Simulation summary

Calculations on Sr7Ta4V2O21 (P1) with DFT (r2SCAN) yield a net magnetization of 0.0 μ_B/atom. Calculations on BiOsO4 (P-1) with hybrid DFT (HSE06) yield a net magnetization of 0.0 μ_B/atom. With DFT (r2SCAN), we obtain for the (130) surface of tantalum cobalt boride (Ta3CoB3) (Cmcm, orthorhombic) an E_surf of 3.4 J/m^2. Calculations on lithium silver fluoride (Li2AgF6) (P21/c, monoclinic) with hybrid DFT (HSE06) yield a computed energy band gap of 2.2 eV. Calculations on copper iron oxide (Cu3FeO6) (Ia-3, cubic) with r²SCAN+U yield a modulus of rigidity of 52 GPa and a tensile modulus of 143 GPa. Calculations on magnesium hafnium boride (Mg3Hf5B8) (P-3m1, trigonal) with DFT (r2SCAN) yield a cell volume per atom of 13 A^3/atom. With DFT (r2SCAN), we obtain for yttrium indium tungsten nitride (YInW2N6) (P21/c, monoclinic) (spin-restricted) a mass per unit volume of 7.44 g/cm3 and a cohesive energy per atom of 5.80 eV per atom. Calculations on ordered MnSn0.5Si0.5O3 (Pnma, orthorhombic) with the learned potential PET-OMATPES, at its own relaxed structure and not DFT's yield a MLIP-relaxed volume of 12.12 A^3/atom, a MLIP formation energy (MLIP-relaxed structures) of -2.181 eV per atom and a ML-potential decomposition energy (negative if stable, all structures relaxed with the same potential) of 82 meV atom⁻¹. Calculations on Li11MgFe12Se12S12 (P1, triclinic) with r²SCAN+rVV10 yield a cell volume per atom of 21 A^3/atom. With DFT (r2SCAN), we obtain for Cu2Be2GeO5 (R-3m, rhombohedral) a cell volume per atom of 11 A^3/atom. Calculations on the (110) surface of intermetallic Mn2NbGa (Fm-3m, cubic) with r²SCAN+rVV10 yield an E_vac − E_F of 4.4 eV. With DFT (r2SCAN), we obtain for Zr3Be3Si2B (Cmcm, orthorhombic) a formation enthalpy of -0.7 eV per atom.